Computed values

| Compound | Symmetry | Case | Functional | Volume per atom [Å³ per atom] |
|---|---|---|---|---|
| La2LuNSn | P4/mmm, tetragonal | - | vdW-DF | 26.3 |
| BaO4Pb2Sr | P4/mmm, tetragonal | - | LDA | 17.6 |
| AsLa2Te | P4/mmm, tetragonal | - | r²SCAN | 32.0 |
| B2BaO3S3Zr | P1, triclinic | - | WC | 17.3 |
| Cs2FeF5 | P4/mmm | - | PBEsol | 21.4 |
| MgN4Sc2Si | I-42m, tetragonal | - | MACE-MPA-0 (machine-learned potential) | 12.7 |
| Cd3Pd2 | P-3m1, trigonal | - | WC | 19.2 |
| AgHg2GaS4 | I-42m | +2% biaxial strain in the (001) plane | r²SCAN+SOC | 23.8 |